First-principles data

DFT-r2SCAN gives Ta substituting for Si at the (131) twin boundary in C54 TiSi2 (solute loading 2.74 atoms nm⁻², a the shortest axis, c the longest) a shortest Ta-Si distance of 2.52 Å, a shortest Ta-Ti distance of 2.83 Å, a Bader charge of the Ta solute of 0.70 e and an expansion normal to the boundary, relative to the clean one of 0.19 Å.